Simulation summary

## C6H12PON3 (space group R3m)
r2SCAN+rVV10 results
⟨V_Bader⟩(C): 8.1 Å3
⟨V_Bader⟩(H): 5.8 Å3
⟨V_Bader⟩(P): 5.5 Å3
⟨V_Bader⟩(O): 20.7 Å3
⟨V_Bader⟩(N): 10.6 Å3

## Pd3AgHg2 (space group Cmmm)
r²SCAN results
⟨V_Bader⟩(Pd): 16.6 Å3
⟨V_Bader⟩(Ag): 16.0 Å3
⟨V_Bader⟩(Hg): 18.1 Å3